Simulation summary

compound & space group & case & functional & remark & energy of formation [eV] \\
\hline
NbRuCoAl & P4mm, No. 99 & neutral cobalt-on-ruthenium antisite defect (next to 4 Al, 1 Co, 4 Nb and 5 Ru), 48-atom supercell, referenced to the pure elements & MACE-MPA-0 (machine-learned potential) & not the ground state & 0.52 \\
Na$_2$NbVS$_4$ & P$\bar{6}$m2, No. 187 & neutral sulfur-on-sodium antisite defect, 32-atom supercell, referenced to the pure elements & r2SCAN & doubtful: the reference from which the result counts may be unsound & 1.91 \\
ZrSnTe$_4$ & Imma, No. 74 & neutral tellurium monovacancy (next to 2 Sn and 1 Zr), 24-atom supercell, referenced to the pure elements & HSE06 & doubtful: it includes the strain energy of another functional's geometry & 0.33 \\
Sn$_6$Ge$_3$Si & Cm, No. 8 & neutral tin monovacancy (site 3 of 6), 30-atom supercell, referenced to the pure elements & SevenNet-0 (machine-learned potential) & - & 0.57 \\